HSE06 ΔSCF on r2SCAN+rVV10 geometries gives a surface Al atom (bonded to 3 N, and to Cl of the adsorbate; 1.7 Å below the adsorbate-free surface's top heavy atom; one of 2 alike) beside intact adsorbed AlCl3 on AlN(0001), with three F for every four top Al atoms (coverage 1.00 per nm²) (remark: its lab check passed, but had no case like this; the slab has an unscreened polarization field; partly dissociated, with a bond stretched by over 18%; the slab's own field lowers the top's lines by roughly 0.55 eV against the substrate's; at best metastable, as a reacted form is lower; a bond of the surface opens) an Al 2p3/2 core-level shift with respect to the substrate line of 0.17 eV.
r2SCAN ΔSCF on r2SCAN+rVV10 geometries gives an Al atom (in a molecule with no bond to the surface; bonded to 3 C) of intact adsorbed Al2Me6 on hydroxylated α-Al2O3(0001), with 15.3 bridging OH per nm² (coverage 0.73 per nm²) (remark: not checked against measurements; partly dissociated, with a bond stretched by over 18%) a core-level Al 2p3/2 binding-energy shift (relative to Al bonded to 4 C in gaseous Al2Me6) of -2.13 eV, an initial-state part of the Al 2p3/2 shift (relative to Al bonded to 4 C in gaseous Al2Me6) of -1.41 eV and a final-state (screening) part of the Al 2p3/2 shift (relative to Al bonded to 4 C in gaseous Al2Me6) of -0.72 eV.
HSE06 ΔSCF on r2SCAN+rVV10 geometries gives an Al atom (in C2H6AlO; bonded to O and C, and to 2 O of the surface) of the adsorbed product of the step O-AlEt2* + H2O → O-AlEt(OH)* + C2H6 (earlier: AlEt3 monomer binds at O-H and loses Et as C2H6) on a-InGaZnO₄ functionalized with OH at 6.9 groups/nm² (coverage 0.86 × 10¹⁴ cm⁻²) (remark: not checked against measurements; one small patch, and a learned potential made the glass; the surface is metastable, as it has a lower form; the product may have lower forms) an Al 2p3/2 core-electron binding energy shift (ΔCEBE) from Al attached to 3 C in gaseous Al(C2H5)3 of -1.10 eV.
HSE06 ΔSCF on r2SCAN+rVV10 geometries predicts that an Al atom (in CH6AlN2; bonded to N and C, and to 2 O of the surface) of the adsorbed product of the step O-AlMe2* + N2H4 → O-AlMe(NHNH2)* + CH4 (earlier: AlMe3 monomer binds at O-H and loses Me as CH4) on α-cristobalite SiO2(101) with 4.9 single silanols per nm² (coverage 0.61 per nm²) (remark: not checked against measurements; the product may have lower forms) has an Al 2p3/2 chemical shift referenced to Al bonded to 3 C in trimethylaluminum (TMA) vapor of 0.27 eV.
PBEsol ΔSCF on r2SCAN+rVV10 geometries predicts that an Al atom (bonded to 9 Cu of the surface) of the adsorbed product of the step AlMe* → Al* + Me* (earlier: AlMe3 monomer dissociates at its bond to Me, then the fragment gives Me to the face) on bare Cu(111) (coverage 1.14 per nm²) (remark: not checked against measurements; the product may have lower forms) has a core-level Al 2p3/2 binding-energy shift (relative to Al bonded to 3 C in gaseous AlMe3, after adding the adsorbate-free surface's work function) of -1.90 eV.
r2SCAN ΔSCF on r2SCAN+rVV10 geometries gives an Al atom (bonded to O and 2 C, and to F of the surface) of intact adsorbed AlMe2(OiPr) on β-Si₃N₄(0001) with 6.0 F and 6.0 NH per nm² (coverage 0.67 × 10¹⁴ cm⁻²) (remark: not checked against measurements; at best metastable, as a reacted form is lower) an Al 2p3/2 core-level binding energy shift ΔEB referenced to Al bonded to O and 2 C in the free Al(CH3)2(OiPr) molecule of -0.96 eV, an initial-state part of the Al 2p3/2 shift (relative to Al bonded to O and 2 C in gaseous AlMe2(OiPr)) of -0.11 eV and a ΔEFS, final-state contribution to the Al 2p3/2 BE shift relative to Al bonded to O and 2 C in gaseous DMAI of -0.85 eV.